Calculated properties

Ga₇As₄Sb₃ (R3, no. 146), keeping the In₇As₄Sb₃ lattice
functional: PBEsol
bulk modulus B_0: 18 GPa

PdCu2In2 (R-3m)
functional: r²SCAN
bulk modulus B_0: 112 GPa

KInTe (Cmcm, no. 63)
functional: PBEsol
bulk modulus B_0: 21 GPa

Sc₆Ga₂N (Fm3̄m, no. 225)
functional: PBEsol
bulk modulus B_0: 86 GPa